Simulation summary

Crystal	Space group	Case	Functional	Remark	Result
(1 1 0)-oriented ordered LaP0.5As0.5 surface	P4/mmm	film 9.1 angstroms in thickness	DFT (r2SCAN)	-	VBM depth below vacuum 3.8 eV
(10-10)-oriented Hf3Co2Au3 surface	P-62m	film 12.0 angstroms in thickness	HSE12s	-	near-Fermi-level density of states (DOS, window half-width ≈ 0.2 eV) 0.374 states/eV per atom
CdZn3Se2Te2	Cm	-	Stillinger-Weber (force field)	-	Voigt–Reuss–Hill shear modulus 28.54 GPa; VRH Young's modulus 74.50 GPa; Poisson's ratio (Hill) 0.305; vL (polycrystal) 4.264 km s⁻¹; vt (polycrystal) 2.259 km s⁻¹; elastic-constant Debye temperature TD 251.2 K
(0 1 0)-oriented Mg3LaY2Ir3 surface	Amm2	film 12.5 angstroms in thickness	HSE12	-	near-Fermi-level density of states (DOS, window half-width ≈ 0.2 eV) 0.326 states/eV per atom
(1 0 0)-oriented La4Pd2Ag5 surface	P2/m	film 14.8 angstroms in thickness	DFT-PBEsol	-	electron work function 3.6 eV
MoRh2Zn	P4/mmm	Zn_Mo^0 center, 32-atom supercell	TM	-	near-Fermi-level density of states (DOS, window half-width ≈ 0.4 eV) 0.567 states/eV per atom
(1 1 0)-oriented Hf5MnFe4 surface	P4/mmm	film 8.8 angstroms in thickness	DFT (r2SCAN)	-	electron work function 4.5 eV
Bi5SbSe2Te7	P1	Bi_i^0 center, 30-atom supercell, referenced to the pure elements	r2SCAN+D3(BJ)	-	ΔEf 2.2 eV
RbKMgSnTe4	I222	-	DFT (LDA)	-	volume per atom 32 Å³/atom
Hf4AlGe7	C2	-	SOGGA11	-	near-Fermi-level density of states (DOS, window half-width ≈ 0.4 eV) 0.227 states/eV per atom
ordered Mg0.25Cd0.125Zn0.625O	P3m1	Zn_i^0 center, 48-atom supercell, referenced to the pure elements	PBEsol+D3(BJ)	doubtful: it includes the strain energy of another functional's geometry	ΔEf 1.1 eV
FeAl2	Fd-3m	Sn_Al center (14-fold site), substituted fraction x = 1/16	DFT (LDA)	-	near-Fermi-level density of states (DOS, window half-width ≈ 0.4 eV) 0.667 states/eV per atom; total spin magnetic moment of the cell 0.004 μB; maximum site-projected spin moment 0.013 μB
(1 0 0)-oriented TaCo2Al5 surface	I4/mmm	film 7.8 angstroms in thickness	hybrid DFT (HSE06)	-	calculated E_gap 0.0 eV
La2Ir3RhSi4	C222	Al_Si center (next to 4 Ir and 1 Si), substituted fraction x = 1/12	DFT (r2SCAN)	-	substitution energy E_sub 0.3 eV
La2LuNbO7	Ama2	-	hybrid DFT (HSE06)	doubtful: the cell and its end members may not have kept one structure	mixing energy relative to La3NbO7 and Lu3NbO7 in the Cmcm structure -17.59 meV/atom
Sr2AlBiO6	P2_1/c	Sn_Al center, substituted fraction x = 1/4	hybrid DFT (HSE06)	-	substitution energy E_sub 3.8 eV
Ba3LaFe2O9	P-3m1	V_O^0 center (5-fold site), 30-atom supercell	N12	-	near-Fermi-level density of states (DOS, window half-width ≈ 0.4 eV) 0.347 states/eV per atom; spin polarisation in the vicinity of the Fermi level -86.90 %; total spin magnetic moment of the cell 10 μB; maximum site-projected spin moment 2.613 μB
Hf7TiTa4Fe4	C2/m	-	DFT-PBEsol	doubtful: it relaxed to a cell whose proportions differ from the given one's by over 8%	formation energy from the elements -0.1 eV per atom
Ti3Ge	Cmcm	(010) surface, 9.1 Å film	MVS	-	electron work function 4.5 eV
Ti2NbAl9	I4/mmm	Sc_Ti center, substituted fraction x = 1/8	DFT-PBEsol	doubtful: it relaxed to a cell whose proportions differ from the given one's by over 8%	near-Fermi-level density of states (DOS, window half-width ≈ 0.4 eV) 0.374 states/eV per atom
(11-20)-oriented Y4N3 surface	R-3m	film 6.9 angstroms in thickness	DFT-PBEsol	-	electron work function 2.9 eV
V3O7	Pmmn	-	HLE16	-	maximum site-projected spin moment 1.296 μB
(1 0 0)-oriented Pt4NiCu5 surface	C2/m	film 13.0 angstroms in thickness	DFT (r2SCAN)	-	near-Fermi-level density of states (DOS, window half-width ≈ 0.2 eV) 0.547 states/eV per atom; spin polarisation in the vicinity of the Fermi level -24.74 %; maximum site-projected spin moment 1.010 μB
Sc8C3Se4O	R-3m	neutral H interstitial, 32-atom cell, from the pure elements	DFT (r2SCAN)	-	ΔEf 0.4 eV